Calculated properties

According to r²SCAN+rVV10, In2FeSe3S (Pc, No. 7) has a volume of 24.9 Å3/atom.

According to r2SCAN, Ga2Co3Mn (Cmmm, No. 65) has a heat of formation of -0.20 eV per atom.

According to r2SCAN, AgCu2Mg (P4mm, No. 99) has a volume of 15.1 Å3/atom.

At the r2SCAN level, CaSiO3(111) (I4/mcm, No. 140) shows an ionization energy of 5.68 eV.

At the r2SCAN level, FePd5As (P4/mmm) shows a bulk modulus of 172 GPa.

At the r2SCAN level, hexagonal TiBaS3(11-20) (P6_3cm, No. 185) shows an ionization energy of 4.52 eV.

According to r2SCAN, LiMn2CuAs2 (P4/nmm) has a modulus of rigidity (G) of 21 GPa and a Young's modulus (Y) of 57 GPa.

At the r²SCAN+rVV10 level, AgBi2Te4 (P-3m1) shows a heat of formation of -0.17 eV per atom.